First-principles data

Cu (100) (Fm-3m) deposited on PaAs (100) (Fm-3m); r²SCAN+rVV10; work of separation W_sep 2.38 J/m^2; minimum interfacial distance 2.53 Å; Φ(Cu) − Φ(PaAs) 1.34 eV
Fm-3m KI(100) on P2/c InNbO4(010); r²SCAN+rVV10; work of separation W_sep 0.720 J/m^2; minimum interfacial distance 2.76 Å; dipole potential step across the interface -1.27 eV
Sn (101) (I4_1/amd) deposited on Ru2B3 (10-10) (P6_3/mmc), fit 3; r²SCAN+rVV10; work of separation W_sep 2.16 J/m^2; minimum interfacial distance 2.75 Å; Φ(Sn) − Φ(Ru2B3) -0.682 eV
bilayer of NbRuTe4; r²SCAN+rVV10 (remark: this method failed a lab check: work of separation); ideal work of separation 0.375 J/m^2
HfC (001) with a Cu (111) overlayer; r²SCAN+rVV10; work of separation W_sep 2.44 J/m^2; effective work of adhesion min(W_sep, 2γ_metal) 2.44 J/m^2; θ_c 71.6 °; interfacial separation 2.15 Å
Fd-3m MgSc2S4(110) on Pn-3m Cu2O(110); r²SCAN+rVV10; work of separation W_sep 1.29 J/m^2; minimum interfacial distance 1.99 Å; dipole potential step across the interface -0.111 eV
P6/mmm CoSn(10-10) on P63/mmc Mg(10-10); r²SCAN+rVV10; work of separation W_sep 2.22 J/m^2; minimum interfacial distance 2.56 Å; Φ(CoSn) − Φ(Mg) 0.733 eV
Rb2Te (111) (Fm-3m) deposited on SrZn2P2 (0001) (P-3m1); r²SCAN+rVV10; work of separation W_sep 0.365 J/m^2; minimum interfacial distance 2.90 Å; dipole potential step across the interface -2.20 eV
Cu3TaS4 (110) (P-43m) deposited on Gd2O3 (110) (Ia-3); r²SCAN+rVV10; work of separation W_sep 1.18 J/m^2; minimum interfacial distance 1.84 Å; dipole potential step across the interface 2.85 eV
Nb3Se4 (10-10) (P6_3/m) deposited on CaF2 (111) (Fm-3m); r²SCAN+rVV10 (remark: this method failed a lab check: work of separation); work of separation W_sep 0.617 J/m^2
PbSe (100) (Fm-3m) deposited on SrS (100) (Fm-3m); r²SCAN+rVV10; work of separation W_sep 0.894 J/m^2; minimum interfacial distance 3.06 Å; dipole potential step across the interface 0.930 eV
Ni3Se2 (10-11) (R32) deposited on Cr2AlC (10-10) (P6_3/mmc); r²SCAN+rVV10; work of separation W_sep 1.45 J/m^2; minimum interfacial distance 2.31 Å; Φ(Ni3Se2) − Φ(Cr2AlC) 0.188 eV
Pm-3m BaNbO3(111) on I4/mcm Nb5Si3(101); r²SCAN+rVV10; work of separation W_sep 3.40 J/m^2; minimum interfacial distance 2.12 Å; Φ(BaNbO3) − Φ(Nb5Si3) 0.103 eV
Co2MnSi (110) (Fm-3m) deposited on NdCd (110) (Pm-3m); r²SCAN+rVV10; work of separation W_sep 2.58 J/m^2; minimum interfacial distance 2.65 Å; Φ(Co2MnSi) − Φ(NdCd) 1.18 eV
Pm-3m CoAl(110) on P-3m1 PtSe2(0001); r²SCAN+rVV10; work of separation W_sep 1.27 J/m^2; minimum interfacial distance 2.28 Å; Φ(CoAl) − Φ(PtSe2) 0.0733 eV
Mo5Ge3 (101) (I4/mcm) deposited on SrAg5 (11-21) (P6/mmm); r²SCAN+rVV10; work of separation W_sep 2.53 J/m^2; minimum interfacial distance 2.60 Å; Φ(Mo5Ge3) − Φ(SrAg5) 0.659 eV
PrCuS2 (001) (P2_1/c) deposited on LaSeF (0001) (P6_3/mmc); r²SCAN+rVV10; work of separation W_sep 1.24 J/m^2; minimum interfacial distance 2.54 Å; dipole potential step across the interface -0.132 eV
AlP (111)B (F-43m) deposited on Cu2MgSiSe4 (010) (Pmn2_1), fit 2; r²SCAN+rVV10; work of separation W_sep 0.927 J/m^2; minimum interfacial distance 2.25 Å; dipole potential step across the interface -0.00279 eV
Pmmn Ag3Sn(001) on Fm-3m TaN(100); r²SCAN+rVV10; work of separation W_sep 1.42 J/m^2; minimum interfacial distance 2.88 Å; Φ(Ag3Sn) − Φ(TaN) 1.41 eV
AuI (001) (P4_2/ncm) deposited on SnO2 (100) (P4_2/mnm); r²SCAN+rVV10; work of separation W_sep 0.213 J/m^2; minimum interfacial distance 3.06 Å; dipole potential step across the interface -0.656 eV
CsAu (110) (Pm-3m) deposited on RbAu (110) (Pm-3m); r²SCAN+rVV10; work of separation W_sep 0.611 J/m^2; minimum interfacial distance 3.51 Å; dipole potential step across the interface -0.125 eV
BaO2 (001) (I4/mmm) deposited on NiSi3P4 (100) (I-42m); r²SCAN+rVV10; work of separation W_sep 1.14 J/m^2; minimum interfacial distance 1.52 Å; dipole potential step across the interface -0.159 eV
Fm-3m Ag(110) on I-42d CuInS2(110); r²SCAN+rVV10 (remark: this method failed a lab check: work of separation); work of separation W_sep 1.18 J/m^2
P63/m Nb3Te4(10-10) on F-43m CdTe(110); r²SCAN+rVV10 (remark: this method failed a lab check: work of separation); work of separation W_sep 0.660 J/m^2